First-principles data

DFT (r2SCAN) predicts that the silicon vacancy in 3C-carborundum (net spin 2 μB at charge 0 and 3 μB at charge -1, in a metastable form at charge 0) (remark: may be a broken-symmetry spin state; this method missed its lab check) has an ε(0/-1) − Ev of 0.92 eV and an Ec − ε(0/-1) of 0.80 eV.